Simulation summary

- F-covered anatase TiO2(101) surface with 5.2 nm⁻² terminal and 5.2 nm⁻² bridging F, surface Ti atom (bonded to 5 O, and to O of the adsorbate; 2.6 Å below the adsorbate-free surface's top heavy atom) beside reacted MoO2Cl2 (turned into Cl2FMoO2 (with F from the slab, on F and Ti)), 0.86 nm⁻² coverage: PBEsol ΔSCF on r2SCAN+rVV10 geometries (remark: its lab check passed, but had no case like this; its calibration, in a metal, may not carry over; other products may be lower; functionals disagree widely; less sure for a transition metal in a compound) Ti 2p3/2 BE (vs. E_vac of the adsorbate-free surface, one-point calibration to experiment) 464.68 eV
- amorphous 1:2:1 indium-gallium-zinc oxide, Ga atom (bonded to 6 O; 3.78 Å from the defect) at interstitial H (charge -1; as H on metal; nearest metals Zn at 1.6 Å, Zn at 1.8 Å, Zn at 2.9 Å, In at 3.3 Å and Ga at 3.5 Å): LAK on r2SCAN geometries (remark: such values missed their lab check; a learned potential made the glass; usually not the lowest form at this charge; includes a lasting rearrangement of the glass) nuclear quadrupole coupling constant C_Q of ⁷¹Ga -9.0 MHz
- amorphous 4:1:1 indium-gallium-zinc oxide, O atom (bonded to 4 In; 3.80 Å from the defect) at an O vacancy holding one H (charge -1; as H on metal; the missing O was bonded to 4 In; nearest metals In at 1.9 Å, In at 1.9 Å, In at 2.2 Å, In at 2.7 Å and In at 3.9 Å): LAK on r2SCAN geometries (remark: such values missed their lab check; a learned potential made the glass; it may ionize in a larger cell; metals trap two of the electrons, and in HSE06 such forms are almost never as stable as charge +1) ¹⁷O NMR quadrupolar coupling parameter C_Q 1.63 MHz
- amorphous indium zinc oxide with an atomic In:Zn ratio of 1:3, O atom (bonded to 4 Zn; 2.80 Å from the defect) at interstitial H (charge -1; as H on metal; nearest metals Zn at 1.7 Å, Zn at 1.8 Å, Zn at 2.4 Å, Zn at 3.0 Å and Zn at 3.3 Å): DFT-r2SCAN (remark: not checked against measurements; a learned potential made the glass; it may ionize in a larger cell; usually not the lowest form at this charge; without the cell's charged background, about 0.2 eV higher per unit of positive charge; with the core hole its sign may differ) O 1s XPS binding energy shift (initial-state approximation) referenced to the mean of all O sites in the defect-free film -0.40 eV, initial-state O 1s core-level binding energy shift relative to the same atom in the defect-free structure -0.15 eV
- MoO2I2* → MoOI2* + O* on Mo(110) precovered with 10.7 NH/nm², slab cell with a surface area of 1.12 nm²: harmonic transition-state theory on rev-vdW-DF2 (remark: this method missed its lab check on clean surfaces' barriers; the layer rearranges into a higher form than its reference, and a lower one may exist; the saddle has no imaginary mode on a rigid slab; may be too fast, as any rise to the separated fragments isn't counted) log10(k_1/s⁻¹), forward step, T = 200 °C 8.6, log10(k_1/s⁻¹), forward step, T = 300 °C 9.2, log10(k_1/s⁻¹), forward step, T = 400 °C 9.7
- HfZrO4 (HZO) (space group Pc), W_Hf-La_Zr complex, polar orthorhombic phase, Hf and Zr in alternate (001) planes, charge -3, spin 1, about C1 symmetry, nucleus: W with 6 O at 2.07 to 2.29 Å and 1 Zr at 2.85 Å, part of the defect and with the most spin: DFT-HSE06 Voronoi spin population of the atom 1.541 electrons, spin-up minus spin-down s occupation in the atom's PAW sphere 0.085 electrons, PAW-sphere p spin population of the atom 0.004 electrons, d-orbital spin population in the atom's PAW sphere 1.411 electrons, f component of the site's PAW-sphere spin magnetisation 0.001 electrons
- C diffusion along the coincidence interface of Mo(110) with Ru(0001), matched at 15:16 surface cells, rotated by 24.7°, Ru strained by 3% and 0.9%: DFT-r2SCAN (remark: this method missed its lab check; an idealized interface) energy of the segregated solute minus that at its most stable site in bulk Mo -1.24 eV
- wurtzite GaN (space group P63mc), Re on Ga's site, charge +3, spin 1/2, about Cs symmetry, nucleus: Ga with 4 N at 1.92 to 2.08 Å, 3.28 Å from the atom with the most spin, mean of 2 alike: PBEsol on HSE06 geometries ⁶⁹Ga quadrupole coupling constant 39.6 MHz, Voronoi spin population of the atom 0.013 electrons
- AsH3 adsorbed on fluorinated monoclinic HfO2(001) with 7.6 bridging F per nm², undissociated, 0.95 molecules/nm²: r2SCAN+rVV10 (remark: not checked against measurements; one of several forms of this termination; the surface is metastable, as it has a lower form) adsorption energy E_ads (negative = exothermic) -0.74 eV
- amorphous 3:2:1 indium-gallium-zinc oxide, O atom (bonded to 3 In and 1 Zn; 3.93 Å from the defect) at an O vacancy with one H 2.0 Å away (charge -1; as H on metal; the missing O was bonded to 3 In and 1 Ga; the metals nearest to the vacant site are Ga at 1.8 Å, In at 1.8 Å, In at 2.2 Å, In at 2.4 Å and Ga at 3.8 Å): HSE06 on r2SCAN geometries (remark: such values missed their lab check; a learned potential made the glass; it may ionize in a larger cell; metals trap two of the electrons, and in HSE06 such forms are almost never as stable as charge +1) ¹⁷O NMR quadrupolar coupling parameter C_Q 3.18 MHz
- amorphous In-Ga oxide (In:Ga = 3:1), In atom (bonded to 4 O and 1 H; to 5 O without the defect; 1.97 Å from the defect) at an O vacancy holding one H (charge -1; as H on metal; the missing O was bonded to 3 In and 1 Ga; nearest metals In at 2.1 Å, In at 2.2 Å, Ga at 2.5 Å, In at 2.7 Å and In at 3.6 Å): DFT-r2SCAN (remark: such values missed their lab check, which had only other elements; a learned potential made the glass; it may ionize in a larger cell; metals trap two of the electrons, and in HSE06 such forms are almost never as stable as charge +1) ¹¹⁵In NQCC (C_Q) 251 MHz, quadrupolar asymmetry parameter η_Q 0.68
- Pca2₁ HfO2 with 6.25% Er on cation sites, compensated by vacancies on 1.56% of O sites, biaxially strained (+2%) (111) film, single Hf30Er2O63 SQS, coherent polarization reversal by exchange of the polar and nonpolar spacer layers: DFT (LDA) (remark: not checked against measurements) energy of the switched state relative to the initial state, with the dopant sites unchanged 10.9 meV per formula unit, half of the polarisation reversal 2P_s along the c-axis 46.2 μC cm⁻²
- an O vacancy with added 2 H near the interface of orthorhombic Hf0.5Zr0.5O2(100) on amorphous Al2O3, 0.0 Å into the amorphous Al2O3 from interface 1: DFT-r2SCAN (remark: one site in one model; the passivant doesn't stay bonded at the defect; a nearby site is lower; a lower state of another sort isn't counted; its depth differs with its charge; the same calculation in HSE06 missed its lab check) defect charge transition energy (+4/+2) above the valence band edge of orthorhombic Hf0.5Zr0.5O2 1.95 eV
- fcc Cu Σ7 (321)[-111] symmetrical tilt boundary containing Ru, one solute per 0.96 nm² of boundary area: DFT-r2SCAN (remark: this method missed its lab check) segregation energy at the most stable site, relative to a substitutional site in bulk Cu (negative = favorable segregation) -0.15 eV
- MgO (magnesium oxide) (space group Fm-3m), C_O, total magnetic moment 3 μB for q = +1 and 2 μB for q = 0: HISS (remark: the carrier changes its orbital on the way; from an extrapolated curve; such barriers missed their lab check, and real ones can be far lower) height of the crossing point above the initial-state minimum in the configuration coordinate diagram, electron capture at q = +1 2.11 eV
- interstitial O at the Σ7 (321)[-111] symmetric tilt grain boundary in bcc W, one O atom per 0.38 nm² of GB area, tension normal to the GB at 0 K, lateral lattice parameters fixed, 60-site bicrystal, minimum width 5.5 Å, GB spacing 13 Å, strain relative to the length of the clean bicrystal: DFT-r2SCAN (remark: not fully relaxed) distance from the center of the largest void to the nearest nucleus at 18% strain 3.2 Å, largest lateral relative displacement of neighbouring atom pairs at 18% strain 2.0 Å
- amorphous indium zinc oxide with an atomic In:Zn ratio of 5:1, O atom (bonded to 3 In and 1 Zn at 2.02 to 2.63 Å), defect-free, melt-quenched sample 5: r2SCAN with semicore states (remark: such values missed their lab check; a learned potential made the glass) ¹⁷O NMR quadrupolar coupling parameter C_Q 3.14 MHz
- Pca2₁ HfO2 with 6.25% Mg on cation sites, compensated by vacancies on 3.12% of O sites, (001) film with ε_xx = ε_yy = -2% in the film plane, one Hf30Mg2O62 SQS supercell, homogeneous reversal via space group Pbcm, O atoms traversing the cation planes: DFT-PBEsol (remark: not checked against measurements) polarization reversal barrier 144.8 meV per formula unit, energy of the switched state relative to the initial state, with the dopant sites unchanged 16.9 meV per formula unit, half of the polarisation reversal 2P_s along the c-axis 69.0 μC cm⁻²
- aqueous conversion of [Hg(CH2N5)2(H2O)2] (distorted seesaw, singlet, ligand bound by 2 ring N) to [Hg(CH2N5)2(H2O)] (T-shaped, singlet, ligand bound by 2 ring N), balanced by liquid water; ligand, in any protonation state: 5-aminotetrazolate: LC-ωPBE-D3(BJ)/SMD//B3LYP-D4 with no outer waters (remark: not checked against measurements) ΔG° at 25 °C -6.2 kJ mol⁻¹
- amorphous HfAl2O5, reaction Al-O + H2 → Al-H + H-O of one molecule with one Al-O bond, at one 1.79 Å bond picked as typical, with the attacked Al bonded to 4 O, and the leaving O to 1 Al and 2 Hf at angles of 120° and 128° to the bond: transition-state theory on r2SCAN+rVV10 (remark: not checked against measurements; a learned potential made the glass; other bonds change too; the search is unsure in glasses with a metal; the attacked bond doesn't fully break; no tunnelling or back reaction) log10 of the first-order rate constant in s⁻¹ at 400 °C for a molecule adjacent to the bond -4.2, log₁₀ of the pseudo-first-order rate constant per bond in s⁻¹, in equilibrium with gas at 1 bar and 400 °C -12.9, log10 of the first-order rate constant in s⁻¹ at 900 °C for a molecule adjacent to the bond 2.9, log₁₀ of the pseudo-first-order rate constant per bond in s⁻¹, in equilibrium with gas at 1 bar and 900 °C -4.7
- amorphous In-Ga oxide (In:Ga = 2:1), O atom (bonded to 3 In and 1 Ga; 3.83 Å from the defect) at interstitial H (charge +1; as a hydroxyl; nearest metals Ga at 2.4 Å, Ga at 2.4 Å, Ga at 2.4 Å, In at 2.8 Å and In at 2.9 Å): HSE06 on r2SCAN geometries (remark: such values missed their lab check; a learned potential made the glass) ¹⁷O NMR quadrupolar coupling parameter C_Q 3.27 MHz
- layered hexagonal (held flat) ZnO with S on 2.08% of the anion sites, stress-free, Zn48O47S cell: r2SCAN+rVV10 (remark: not checked against measurements) a-axis length 3.422 Å, c-axis lattice parameter 4.480 Å
- Br2 adsorbed on bare monoclinic ZrO2(-111), coverage 0.75 per nm², intact: rev-vdW-DF2//r2SCAN+rVV10 (remark: not checked against measurements; at best metastable, as a reacted form is lower in r2SCAN+rVV10) adsorption energy E_ads (negative = exothermic) -0.77 eV
- reaction TiCpCl3* → TiCl3* + (Cp)* on Si-terminated C54-TiSi2(111) precovered with 8.8 Si per nm², slab cell with a surface area of 1.36 nm²: RPBE//rev-vdW-DF2 (remark: it binds differently on the clean surface) transition-state energy relative to that on the clean surface, both referenced to the gas phase 0.32 eV